DFT results

DD-RSH-CAM run on cadmium telluride, Ag_Cd center (remark: this charge state isn't settled) finished: distance from the Ag atom to its nearest neighbour, Te (charge +1) = 2.77 Å, displacement of the Ag atom from the lattice site (charge +1) = 0.02 Å